Computed values

Compound; Space group; Theory; Result; lab value
SrMg3SiN4; I41/a; HSE06; "theoretical E_g^dir 4.11 eV; theoretical E_gap with SO coupling 3.76 eV"; band gap 3.9 eV
C₁₀H₉BrCuNS; P1̄; HSE06; "theoretical E_g^dir 3.24 eV; theoretical E_gap with SO coupling 3.19 eV"; -
Na₂AcTcN₄; Pmn2₁; HSE06; "theoretical E_g^dir 3.06 eV; theoretical E_gap with SO coupling 2.99 eV; theoretical minimum direct band gap with spin-orbit coupling 3.02 eV"; -
ordered Cd₀.₅Zn₀.₅S₂C₂N₂; I4̄; HSE06; "theoretical E_g^dir 4.83 eV; theoretical E_gap with SO coupling 4.68 eV"; -
MgW₂O₆; Pmn2₁; HSE06; theoretical E_g^dir 0.77 eV; -
Ti2GeO6; P42/mnm; GW (G0W0@r²SCAN); "theoretical E_g^dir 3.12 eV; Z(VBM) 0.73; Z factor at the conduction band edge 0.75; theoretical E_gap with SO coupling 3.12 eV; theoretical minimum direct band gap with spin-orbit coupling 3.12 eV"; -
Pu₂Cl₅; C2/c; r²SCAN+U; "theoretical E_g^dir 0.14 eV; theoretical E_gap with SO coupling 0.14 eV"; -
SrCdMn2Cl8; P2/m; HSE06; theoretical E_g^dir 4.63 eV; -
Bi₂WO₄(TeO₃)₂; C2/c; HSE06; "theoretical E_g^dir 4.03 eV; theoretical E_gap with SO coupling 3.60 eV; theoretical minimum direct band gap with spin-orbit coupling 3.73 eV"; -
RbLaMo₂O₈; P4/nnc; HSE06; "theoretical E_g^dir 5.31 eV; theoretical E_gap with SO coupling 5.31 eV"; -
Sr3V5S11; C2/c; r2SCAN; theoretical E_g^dir 0.14 eV; -
Fr₄KCl₅; Immm; r²SCAN+rVV10; "theoretical E_g^dir 4.83 eV; theoretical E_gap with SO coupling 4.67 eV; theoretical minimum direct band gap with spin-orbit coupling 4.74 eV"; -
LiTlZnS2; I-4m2; r2SCAN; "theoretical E_g^dir 2.19 eV; theoretical E_gap with SO coupling 1.87 eV"; -
AgPS₂; C2/c; r2SCAN; theoretical E_g^dir 1.94 eV; -
KHg2MnBr8; P-1; r²SCAN+U+rVV10; "theoretical E_g^dir 0.66 eV; theoretical E_gap with SO coupling 0.39 eV"; -
RaSeF; C2/m; HSE06; "theoretical E_g^dir 2.90 eV; theoretical E_gap with SO coupling 2.71 eV; theoretical minimum direct band gap with spin-orbit coupling 2.87 eV"; -